Simulation summary

niobium vanadium indium carbide NbVInC [P6_3mc], (10-12)-oriented surface by GGA-PBEsol => specific surface energy 2.18 J m-2